We ran harmonic transition-state theory on r2SCAN+rVV10//rev-vdW-DF2 on Si3H8(ads) → SiH3SiH2(ads) + SiH3(ads) on the Si-terminated (10-12) surface of TaSi2 at a CH3 precoverage of 7.9 nm⁻² (1.53 nm² cell) (remark: the same calculation in rev-vdW-DF2 missed its lab check on clean surfaces' barriers; the surface itself rearranges; the layer rearranges into a higher form than its reference, and a lower one may exist; an adsorbed state may be short-lived; the layer has a lower arrangement that the search missed; counts from the reactant's rearranged layer; the top may be too high, as its layer is in a higher form than the reactant's; further bonds break past the saddle) and found that its log₁₀(k_−1/s⁻¹), reverse step, per site with θ = 1 for each reacting adsorbate, T = 300 °C is -6.2.
We ran r2SCAN+rVV10 on a HfS2 monolayer on a polar CuGaP2Se6 monolayer (√3×√3 on 1×1 cells, rotated by 30°, the polar layer strained to fit) (remark: not checked against measurements) and found that its biaxial strain ε applied to the CuGaP2Se6 layer is -0.55 %, its absolute vacuum-level offset across a lone CuGaP2Se6 layer on this lattice is 0.362 V and its biaxial strain ε applied to the HfS2 layer is 0.00 %.